DFT results

| Compound | Symmetry | Functional | Energy gap Eg from the HSE06 hybrid functional with spin–orbit interaction [eV] | VB-edge spin splitting Δv from HSE06 [meV] | CBM spin splitting (HSE06) [meV] | Coefficient of the k-linear term in the conduction-band-edge spin splitting calculated with HSE06 [eV Å] | Rashba contribution to the spin texture at the conduction band edge (HSE06) [%] | Fraction of the CBM spin texture along a single axis (HSE06) [%] |
|---|---|---|---|---|---|---|---|---|
| PbYBiZrO₆ | P4bm, tetragonal | HSE06 with spin-orbit coupling | 2.50 | 16 | 222 | 1.33 | 100 | 50 |